First-principles data

According to PET-OMAD-S+D3(BJ) (machine-learned potential), InGaSe3 (space group P21/m) (remark: without LO-TO splitting) has a highest zone-center phonon frequency of 273 cm-1.
According to PBEsol, TaW3 (space group Immm) (remark: without LO-TO splitting) has a highest zone-center phonon frequency of 217 cm-1.
At the MEAM (force field) level, Mn3FeNi2 (space group P4/mmm) (remark: without LO-TO splitting) shows a highest zone-center phonon frequency of 301 cm-1.
At the PBEsol level, RhNiCu2 (space group C2/m) (remark: without LO-TO splitting) shows a highest zone-center phonon frequency of 280 cm-1.
At the r²SCAN level, TaAlN2 (space group P3m1) (remark: without LO-TO splitting) shows a highest zone-center phonon frequency of 727 cm-1.
According to PBEsol, Ta4FeZn (space group P4/mcc) (remark: without LO-TO splitting) has a highest zone-center phonon frequency of 323 cm-1.
At the PBEsol level, W4AlSe8 (space group F-43m) (remark: without LO-TO splitting) shows a highest zone-center phonon frequency of 359 cm-1.
At the MEAM (force field) level, Co3Cu (space group P4/mmm) (remark: without LO-TO splitting) shows a highest zone-center phonon frequency of 239 cm-1.
At the MACE-MPA-0 (machine-learned potential) level, Ba2Sr7 (space group P-3m1) (remark: without LO-TO splitting) shows a highest zone-center phonon frequency of 96 cm-1.
According to PBEsol, NbV5W4 (space group P4/mmm) (remark: without LO-TO splitting) has a highest zone-center phonon frequency of 321 cm-1.
At the PET-MAD-S 1.6 (machine-learned potential) level, ScRh4 (space group I4/m) (remark: without LO-TO splitting) shows a highest zone-center phonon frequency of 242 cm-1.
At the MACE-MPA-0+D3(BJ) (machine-learned potential) level, SrCa2O3 (space group P-3m1) (remark: without LO-TO splitting) shows a highest zone-center phonon frequency of 493 cm-1.
At the PBEsol level, HfZr2TiN4 (space group P3m1) (remark: without LO-TO splitting) shows a highest zone-center phonon frequency of 666 cm-1.
At the PET-MAD-S 1.6 (machine-learned potential) level, Ra2TeF2 (space group I4/mmm) (remark: without LO-TO splitting) shows a highest zone-center phonon frequency of 211 cm-1.
At the PET-OMat-S (machine-learned potential) level, BaPd5Ga2 (space group Immm) (remark: without LO-TO splitting) shows a highest zone-center phonon frequency of 245 cm-1.
At the PET-OMat-S (machine-learned potential) level, SnGe2Se2Te (space group Cmc21) (remark: without LO-TO splitting) shows a highest zone-center phonon frequency of 182 cm-1.